Computed values

Co-Rh compound Co₇Rh (P-6m2, hexagonal) by r2SCAN -> bare conduction-electron plasma energy Ep 5.69 eV, lowest principal unscreened plasma frequency 5.62 eV, −ε1/ε2 at 633 nm 0.17, opaque-surface solar absorptance α_sol 31 %, visible light transmittance of a 10 nm film 11 %, hyperbolic bandwidth 0.00 eV
sodium copper zirconium telluride NaCuZrTe₃ (Pnma, orthorhombic) by r2SCAN+rVV10 -> Pugh's ductility index (B/G) 2.18, vl 3.03 km/s, sound velocity vT (shear mode) 1.62 km/s, average speed of sound 1.80 km/s, Debye temperature 179 K, glass limit of κ_lat 0.39 W/(m K)
scandium chromium carbide Sc₃CrC₃ (Cmcm, orthorhombic) by r2SCAN -> V/N 13 Å^3/atom
Cs-Ba-In-Bi compound Cs₂BaInBi₂ (Pmc2₁, orthorhombic) by r2SCAN+rVV10 -> 5p orbital population per In atom (occupied states) 1.9, 6s orbital population per Bi atom (occupied states) 1.8, occupied Bi 6s band centre relative to EF -10.66 eV, 6p orbital population per Bi atom (occupied states) 4.2, occupied Bi 6p band centre relative to EF -1.96 eV
Ir-Cr-Ga compound Ir₂CrGa (P4/mmm, tetragonal) by r2SCAN -> 4p orbital population per Ga atom (occupied states) 2.3, occupied Ga 4p band centre relative to EF -5.16 eV
C₇H₁₁KO₉S (P-1, triclinic) by r2SCAN+rVV10 shifted to the HSE06 gap -> n(589 nm) at 20° from the b axis 1.52, n(589 nm) nearly ⊥ bc 1.77, 589 nm refractive index for polarization 16° off the c-axis 1.85
Ti2VSi2 (P4/mbm) by r2SCAN -> plasma frequency ωp 2.48 eV, rms Fermi velocity ⟨v_F²⟩^(1/2) 2.96 ×10⁵ m/s, product of resistivity and mean free path 24.9 ×10⁻¹⁶ Ω m², lowest Drude plasma frequency 2.46 eV, largest intraband plasma frequency 2.52 eV, resistivity–mean free path product along the best axis 23.6 ×10⁻¹⁶ Ω m²
scandium palladium nitride Sc₃PdN (Pm-3m, cubic) by r2SCAN -> plasma frequency ωp 3.32 eV, rms Fermi velocity ⟨v_F²⟩^(1/2) 2.97 ×10⁵ m/s, product of resistivity and mean free path 15.0 ×10⁻¹⁶ Ω m², current spin polarisation P -18 %